Ca₂Li₂PAs (space group P-6m2, #187) was studied in DFT-r2SCAN, where its theoretical smallest direct gap equals 1.890 eV.
Within DFT-HSE06, Pd2Au8InSn (space group P-1) is found to have a density of states within about 0.4 eV of the Fermi level of 0.262 states/eV per atom.
Within DFT (LDA), Br3F (space group Cmc21) is found to have a lowest optical phonon at the zone centre (negative if imaginary) of 11.22 cm⁻¹.
ZnRu₂V (space group P4/mmm, #123) (ε = -1.5% along [110], all other strain components zero) was studied in PET-MAD-S 1.6 (machine-learned potential), where its lowest optical phonon at the zone centre (negative if imaginary) equals 124.7 cm⁻¹.